At the LAK level, an oxygen vacancy in a stack of (001)-oriented monoclinic HfO$_{2}$ between two TiN(111) electrodes (4.7 Å from the electrode's outer plane at interface 2, in the monoclinic HfO2, at a site bonded to 3 Hf, 6.3×10¹³ per cm²) (remark: one site in one model; not checked against measurements) shows a defect formation energy at the electrode Fermi level, referenced to O$_{2}$ molecules of 6.47 eV, a scavenging reaction energy, this site's O to an inner N site of the electrode with the N pushed interface-ward or into the interface, negative if favorable of 6.59 eV, a ΔE$_{scav}$ for O from this site into a N vacancy already present in the electrode (< 0 favourable) of 1.77 eV and a ΔE(O: this site → nearer interface), negative if favorable of 0.91 eV.